First-principles data

At the DD-PBE0 on HSE06 geometries level, a substitutional B impurity at the Si site complexed with H in an interstitial position in hafnon (HfSiO$_{4}$) (charge +1, spin 1/2, about C1 symmetry, nucleus: Hf with 8 O at 2.05 to 2.33 Å, 2.33 Å from the atom with the most spin) shows a net spin on the atom (in its Voronoi cell) of -0.006 electrons.